In2AlTeSe2 [Cm, No. 8] (under biaxial strain of -3% in the (001) plane, other dimensions fixed) was studied in r2SCAN+D3(BJ), where its hole mass (harmonic mean over directions) equals 0.333 m_e, its energy relative to the unstrained cell equals 17.35 meV/atom and its mean in-plane stress, positive in tension equals -3.251 GPa.